Calculated properties

* amorphous Al₂O₃ with 7.2 OH/nm², (benzene)(1,3-cyclohexadiene)ruthenium adsorbed, surface cell area 1.11 nm²: r²SCAN+rVV10 (remark: includes a surface proton's move; one patch of a glass that a learned potential made; the slab has a lower form) shortest adsorbate–surface Ru–H distance (Ru of the adsorbate, H of the surface) 2.74 Å, adsorbate net charge from Bader analysis 0.03 e
* C₂H₄ adsorbed on the bare (111) facet of Pt, molecular adsorption, coverage 0.94 nm⁻²: rev-vdW-DF2 closest bonding distance of adsorbate C to surface Pt 2.11 Å